According to r2SCAN, an O atom (bonded to 1 Ga and 2 Zn; 3.27 Å from the defect) at interstitial H (charge -1; as a hydroxyl; nearest metals Zn at 2.4 Å, Ga at 2.4 Å, Ga at 2.5 Å, Ga at 2.6 Å and In at 2.7 Å) in amorphous InGaZnO4 of low density (5.53 g/cm³) (remark: such values missed their lab check; a learned potential made the glass; metals trap two of the electrons, and in HSE06 such forms are almost never as stable as charge +1; includes a lasting rearrangement of the glass) has a nuclear quadrupole coupling constant C_Q of ¹⁷O of 4.15 MHz and an asymmetry η_Q of the quadrupole coupling tensor of 0.25.
At the LAK on r2SCAN geometries level, an O atom (bonded to 4 Zn at 1.90 to 2.10 Å) in a-In-Zn-O (cation ratio In:Zn = 1:1) (pristine, quenched model 1) (remark: such values missed their lab check; a learned potential made the glass) shows a nuclear quadrupole coupling constant C_Q of ¹⁷O of -1.87 MHz.